Simulation summary

[rev-vdW-DF2//r2SCAN+rVV10] SF6 on the clean bixbyite In2O3(111) surface, coverage 0.56 per nm², intact (remark: not checked against measurements): electronic adsorption energy ΔE_ads, exothermic negative = -0.26 eV
[HSE06-D3//r2SCAN+rVV10] hexafluoroacetylacetone (enol) adsorbed on hydroxylated bixbyite Y2O3(111), with 3.1 bridging OH per nm², coverage 0.52 per nm², intact (remark: not checked against measurements; at best metastable, as a reacted form is lower in r2SCAN+rVV10): electronic adsorption energy ΔE_ads, exothermic negative = -2.64 eV
[vdW-DF2] HfCl4 adsorbed on Cu(100), with half a layer of Cl in fourfold hollows (c(2×2)), coverage 0.99 per nm², intact (remark: not checked against measurements): electronic adsorption energy ΔE_ads, exothermic negative = -0.43 eV
[r2SCAN+rVV10] Hf(NMe2)4 adsorbed on bare monoclinic ZrO2(-111), coverage 0.75 per nm², intact (remark: not checked against measurements): electronic adsorption energy ΔE_ads, exothermic negative = -3.73 eV
[vdW-DF2] benzotriazole adsorbed on bare RuO2(110), coverage 0.85 per nm², intact (remark: the same calculation in r2SCAN+rVV10 missed its lab check; at best metastable, as a reacted form is lower in r2SCAN+rVV10): electronic adsorption energy ΔE_ads, exothermic negative = -1.72 eV
[RPBE-D3//r2SCAN+rVV10] PCl3/Si(100)-(2×1)-Cl (one Cl bonded to each dimer atom), coverage 0.85 per nm², intact (remark: not checked against measurements): electronic adsorption energy ΔE_ads, exothermic negative = -0.25 eV
[vdW-DF2] 1,2,4-triazole adsorbed on TiN(111), with a full layer of O in the places of the next N, and H on one O in three, coverage 1.08 per nm², intact (remark: not checked against measurements; an idealized termination): electronic adsorption energy ΔE_ads, exothermic negative = -0.78 eV
[CCSD(T)-corrected RPA+rSE//r2SCAN+rVV10] AlMe2Cl adsorbed on β-Si3N4(0001) with 6.0 F and 6.0 NH per nm², coverage 0.67 per nm², intact (remark: not checked against measurements; counts from the monomer, though the vapour can be largely dimers): electronic adsorption energy ΔE_ads, exothermic negative = -0.81 eV
[r2SCAN+rVV10] adsorbed CH4 on amorphous HfO2 at an OH coverage of 6.7 groups per nm², coverage 0.84 per nm², intact (remark: not checked against measurements; one small patch, and a learned potential made the glass): electronic adsorption energy ΔE_ads, exothermic negative = -0.29 eV
[r2SCAN+rVV10//rev-vdW-DF2] H2 on Mo(110) precovered with 1.1 ethylbenzene molecules per nm², 1.75 nm² cell, PhEt: ethylbenzene (remark: the same calculation in rev-vdW-DF2 missed its lab check on clean surfaces; it may split as it lands): adsorbate binding energy (negative = attractive) = -0.47 eV
[rev-vdW-DF2//r2SCAN+rVV10] ZnCl2 adsorbed on hydroxylated wurtzite ZnO(10-10), with 3.0 terminal OH, 3.0 bridging OH and 3.0 H2O per nm², coverage 0.75 per nm², intact (remark: not checked against measurements; a bond of the surface opens): electronic adsorption energy ΔE_ads, exothermic negative = -1.70 eV
[RPBE-D3//r2SCAN+rVV10] H2O adsorption on the bare tetragonal-phase SrTiO3(001) slab, TiO2 termination, coverage 0.83 per nm², intact (remark: the real surface's reconstruction is left out): electronic adsorption energy ΔE_ads, exothermic negative = -0.75 eV
[r2SCAN+rVV10] SiHMe3 adsorbed on AlN(0001), with NH2 on three in four of the top Al atoms and NH3 on the rest, coverage 1.00 per nm², intact (remark: not checked against measurements; the slab has an unscreened polarization field): electronic adsorption energy ΔE_ads, exothermic negative = -0.35 eV
[vdW-DF2] WCl5 on unpassivated NiAl(110), coverage 1.08 per nm², intact (remark: the same calculation in r2SCAN+rVV10 missed its lab check): electronic adsorption energy ΔE_ads, exothermic negative = -1.60 eV
[ωB97M-V//r2SCAN+rVV10] atomic N adsorbed on bare anatase TiO2(101), coverage 0.86 per nm² (remark: not checked against measurements): electronic adsorption energy ΔE_ads, exothermic negative = -1.36 eV, adsorption energy relative to ½ N2 = 3.65 eV
[RPBE//rev-vdW-DF2] MoOBr on the Si-terminated (110) surface of Mo3Si (remark: the same calculation in rev-vdW-DF2 missed its lab check): adsorbate binding energy (negative = attractive) = -3.97 eV, formation energy relative to Mo(s), HBr(g), H2O(g) and H2(g) = -1.30 eV